Computed values

HSE predicts that a (001)-oriented NiCo5Mn6 surface in Immm (t_film = 12.0 Å) has a net magnetic moment μ of 2.6 μ_B/atom.

GGA-PBEsol gives a (110)-oriented Bi3AgO4Br2 surface in Amm2 (t_film = 5.9 Å) an E_surf of 0.6 J m-2.

HSE predicts that a neutral Cd-on-Al antisite in aluminate sodalite Al6Cd4O12S (46-atom cell, μi = μi(pure element)) (remark: doubtful: it includes the strain energy of another functional's geometry) has a ΔEf of 9.0 eV.

GGA-PBEsol gives a (10-11)-oriented AlB2-type YB2 surface (t_film = 15.9 Å) a workfunction of 3.2 eV.

r²SCAN predicts that the neutral O vacancy (next to 1 V) in W2NbVO10 in P4mm (28-site supercell) has a mean outward NN displacement Δr around the defect of 0.675 Å and a maximum change in position of a host atom of 0.675 Å.

HSE predicts that the neutral Ca vacancy in Ni3CoCa2P4 in P-4m2 (40-atom cell, μi = μi(pure element)) (remark: doubtful: it includes the strain energy of another functional's geometry) has a ΔEf of 3.4 eV.

PET-MAD-S 1.6 (machine-learned potential) predicts that Pd-site Ge in B2 AlPd (site fraction 1/16) has an energy of substitution of 2.7 eV.

HISS+SOC gives a (010)-oriented MgTe2 surface in Pnnm (t_film = 7.0 Å) a calculated minimum direct band gap of 1.708 eV.